First-principles data

Crystal	Symmetry	Functional	Result
trigonal RuGaFeO6	P-31c	r2SCAN+U	mean Bader atomic volume of iron 7.8 Å^3; mean Bader atomic volume of gallium 6.7 Å^3; mean Bader atomic volume of ruthenium 9.2 Å^3; mean Bader atomic volume of oxygen 11.4 Å^3
rhombohedral NbTi3S8	R-3m	r2SCAN+rVV10	mean Bader atomic volume of titanium 8.7 Å^3; mean Bader atomic volume of niobium 11.8 Å^3; mean Bader atomic volume of sulfur 25.0 Å^3